Simulation summary

Ta3Zr2C5 (space group R-3m, no. 166), -3.6% biaxial strain parallel to (0001); DFT (PBEsol); volume 11.1 Å³ per atom